With RPBE//rev-vdW-DF2, we obtain for the surface reaction CH3C(C)CCH3_ads → CH3C(C)CCH2_ads + H_ads on single-crystal Ru(0001) (remark: not checked against measurements) a reaction energy at infinite separation of the adsorbed species of -0.22 eV.

Calculations on the reaction Ru(EtCp)(NC4H4) → C11H12NRu* + H* (by C-H scission; Ru(EtCp)(NC4H4) = (ethylcyclopentadienyl)(pyrrolyl)ruthenium) on clean (110) surface of molybdenum (1.12 nm² periodic slab model) with rev-vdW-DF2//r2SCAN+rVV10 (remark: not checked against measurements) yield an energy of the adsorbed products relative to the separated reactants, with surface annealing of -4.90 eV.